Computed values

At the r²SCAN with half a core hole level, an O atom (neighbours Ga at 1.84 Å (which has 4 O), Ga at 1.88 Å (4 O), In at 2.09 Å (6 O)) in a-InGaZnO4 (cooling rate 3 K/ps) (melt-quench model no. 7, without defects, 1 eV smearing, energy calibration from the experimental ZnO peak position) (remark: such values missed their lab check; a learned potential made the glass) shows an onset of the O K-edge absorption (where the cross-section reaches 0.25 Mb) of 532.86 eV, a centroid of the O K-edge absorption (over 528 to 548 eV) of 539.14 eV, a peak energy of the O K-edge absorption (1st of 3 peaks) of 536.0 eV, a peak energy of the O K-edge absorption (2nd of 3 peaks) of 544.4 eV and a peak energy of the O K-edge absorption (3rd of 3 peaks) of 546.8 eV. According to ωB97X-D3(BJ), gaseous Mn(CH3C(O)O)Cp has a dipole moment of 0.60 D. According to LDA on r²SCAN+rVV10 geometries, an MFM capacitor at V = 0 (film: Pca21 Hf0.5Zr0.5O2 (001), both electrodes: Mo (110)) (thickness: 8 cation planes, alloy: ordered, electrodes: bcc Mo strained to the film, model: abrupt, single-domain, P reference: cubic fluorite, top interface: 100% Sc on the outermost cation sites and 1/2 O removed per site, P direction: bottom to top) (remark: not checked against measurements; the film became distorted at an interface) has a shift of the top interface's electron barrier from the stoichiometric interface's of -0.62 eV. At the B2GP-PLYP-D3(BJ)//ωB97X-D3(BJ) level, the gas-phase dissociation Hf(OMe)3(OSiMe3) → Hf(OMe)3 + OSiMe3 (remark: not checked against measurements) shows a bond dissociation energy at 0 K of 6.11 eV. At the DFT (r2SCAN) level, N on O's site next to Zn on In's site in bixbyite In2O3 [Ia-3] (charge +2, C1 symmetry, atom: the defect's N, with 1 O and 1 Zn as neighbours) shows a single-atom (Einstein) wavenumber (stiffest axis, with all other atoms held) of 1016 cm-1, a single-atom (Einstein) wavenumber (middle axis, with all other atoms held) of 293 cm-1 and a single-atom (Einstein) wavenumber (softest axis, with all other atoms held) of 206 cm-1. At the r²SCAN+rVV10//rev-vdW-DF2 level, solid Hg(S2CNMe2)2 (crystalline molecular solid, C2/c symmetry, primitive-cell Z = 2) (remark: the same calculation in rev-vdW-DF2 missed its lab check on differences between like compounds; melting and decomposition are ignored; the molecule's bonding changes as it leaves the crystal; a very soft mode may overstate the entropy and pressure) shows a log10 of the vapor pressure in Pa (25 °C) of -10.2, a log10 of the vapor pressure in Pa (175 °C) of -0.6, a log10 of the vapor pressure in Pa (225 °C) of 1.3, a log10 of the vapor pressure in Pa (275 °C) of 2.9 and a sublimation temperature at a vapor pressure of 1 Torr of 523 K. At the rev-vdW-DF2 level, the reaction Zr(CH3)2Cp2* → Zr(cyclo[CCHCHCHCH])(CH3)2(Cp)* + H* on Al-terminated D023-ZrAl3(110) (remark: this method missed its lab check) shows an activation barrier from the adsorbed reactant of 0.75 eV and an energy of the transition state relative to the gas-phase reactant of 0.00 eV. At the RPBE + defect scattering theory level, a v_Sc-O_i pair in Al2Sc intermetallic [Fd-3m] (remark: not checked against measurements) shows a residual resistivity in the dilute limit of 45.2 μΩ cm per at.%.